Simulation summary

ωB97X-D3(BJ) run on gaseous MoF3Cl3⁺, doublet, cation of: trichlorotrifluoromolybdenum finished: smallest Cl-Mo-F angle = 86 degrees, largest Cl-Mo-F angle = 153 degrees, smallest F-Mo-F angle = 88 degrees, largest F-Mo-F angle = 172 degrees